wurtzite gallium mononitride (P63mc), complex formed by Fe substituting for Ga and Ca substituting for Ga, charge 0, spin 2, about Cs symmetry, nucleus: Ga with 4 N at 1.94 to 1.97 Å, 3.16 Å from the atom with the most spin, mean of 2 alike; DD-PBE0 on HSE06 geometries (remark: the isotropic part lacks core polarization); A_iso(⁶⁹Ga) 10.3 MHz; ⁶⁹Ga anisotropic hyperfine parameter b (A∥ = a + 2b) 1.22 MHz